According to r2SCAN+U+rVV10, CsW3Br3Cl4 (P-31c) has a W–Cl nearest-neighbor distance of 2.50 angstrom, a W–Br nearest-neighbor distance of 2.58 angstrom, a Cs–Br nearest-neighbor distance of 3.56 angstrom and a Cs–Cl nearest-neighbor distance of 3.77 angstrom.